Calculated properties

Crystal & Space group & Theory & Result & expt. \\
\hline
Ti3Si & P63/mmc & DFT (r2SCAN) & ρ$_{calc}$ 4.61 g cm⁻³; ΔE vs. competing phases 59 meV/atom; crystal binding energy relative to isolated atoms 5.16 eV atom⁻¹; density of states at the Fermi level 0.82 per eV per atom & - \\
baddeleyite-type NbON & P21/c & DFT (r2SCAN) & ρ$_{calc}$ 6.35 g cm⁻³; ΔE vs. competing phases -68 meV/atom; crystal binding energy relative to isolated atoms 6.66 eV atom⁻¹ & - \\
PbBi2S4 & R-3m & DFT (r2SCAN) & ρ$_{calc}$ 6.61 g cm⁻³; ΔE vs. competing phases 21 meV/atom; crystal binding energy relative to isolated atoms 3.20 eV atom⁻¹ & PbBi2S4 (galenobismutite, Pnma): density = 7.04 g/cm³ \\
Ti3Rh3SiP2 & P-62m & r²SCAN+rVV10 & ρ$_{calc}$ 7.26 g cm⁻³; ΔE vs. competing phases 4 meV/atom; crystal binding energy relative to isolated atoms 6.09 eV atom⁻¹; density of states at the Fermi level 0.60 per eV per atom & - \\